First-principles data

crystal & symmetry & case & method & energy relative to the unstrained cell [meV/atom] & mean in-plane stress, positive in tension [GPa] \\
\hline
SrGeNb$_{2}$O$_{8}$ & No. 12 & (001) plane strained biaxially by -1% & GGA-PBEsol & 1.068 & -1.135 \\